crystal; symmetry; functional; result
AgMnSnSe₄; Imma; DFT (r2SCAN); "occupation n_4d per Ag atom 9.8; DOS-weighted average of E − E_F over occupied Ag 4d states -3.87 eV; occupation n_3d per Mn atom 5.3; DOS-weighted average of E − E_F over occupied Mn 3d states -3.52 eV; occupation n_5s per Sn atom 1.3; DOS-weighted average of E − E_F over occupied Sn 5s states -8.15 eV"
Bi₂CoRhO₆; P2₁/c; hybrid DFT (HSE06); "magnitude of the largest Co magnetic moment within atomic spheres 2.58 μ_B; magnitude of the largest Rh magnetic moment within atomic spheres 0.43 μ_B"
Hf₂MoGa₅; I4/mmm; DFT (r2SCAN); ρ × λ (worst axis) 17.6 ×10⁻¹⁶ Ω m²
Ag₂Au₂Sn; P4/mbm; DFT (r2SCAN); V/N 20 Å3/atom
Sr4NiRh3O12; Im-3m; hybrid DFT (HSE06); theoretical bandgap 0.0 eV
Sc₅CoPt₄; P4/mmm; DFT (r2SCAN); "volume scaling exponent of the magnetic moment 1.27; bulk modulus B 139 GPa"
Cs2KMoF6; Fm-3m; r2SCAN+U; "occupation n_2p per F atom 5.7; occupied F 2p band center relative to the valence band maximum -4.01 eV"
EuGaSn; P63/mmc; DFT (r2SCAN); "ε_2^inter(0.5 eV) 18; ε_2^inter(0.75 eV) 20; ε_2^inter(1 eV) 17; ε_2^inter(1.25 eV) 17; ε_2^inter(1.5 eV) 21; ε_2^inter(2 eV) 24"
LiPb₂YSe₄; P2/m; r2SCAN+rVV10; "shortest Li–Se bond length 2.83 Å; shortest Y–Se bond length 2.84 Å; shortest Pb–Se bond length 3.05 Å"
ZnGa₄Sn; P6/mmm; DFT (r2SCAN); "bare Drude plasma energy 8.96 eV; minimum Drude plasma frequency over polarization directions 6.70 eV; lowest plasmon energy ħω_pl 13.40 eV; plasmonic figure of merit −ε′/ε″ at 633 nm 2.6; opaque-surface solar absorptance α_sol 10 %; luminous transmittance T_lum for a 10 nm thin film 11 %"
NiIr2Se5; Cmcm; r2SCAN+rVV10; "mean Ni Bader volume 10.9 Å^3; mean Ir Bader volume 16.7 Å^3; mean Se Bader volume 24.6 Å^3"
Y₂Rh₂Ir₃B₄; Fmmm; DFT (r2SCAN); "lightness (L*) 77; CIELAB a* -1; CIELAB b* 9; CIELAB chroma C* 9"
Cd₄CrPaO₈; R3m; r2SCAN+U; "⟨q_Bader⟩(Cd) 1.27 e; ⟨q_Bader⟩(Cr) 1.87 e; ⟨q_Bader⟩(Pa) 2.93 e; ⟨q_Bader⟩(O) -1.23 e"
Ni5Sn7; I4mm; DFT (r2SCAN); V/N 18 Å3/atom
BaNiAs₂; Cmcm; DFT (r2SCAN); "lightness (L*) 71; CIELAB a* 3; CIELAB b* 6; CIELAB chroma C* 7"
WFe₂Ni₂; C2/m; DFT (r2SCAN); mean imaginary dielectric constant ε₂ due to interband transitions at wavelengths of 800 to 2500 nm 51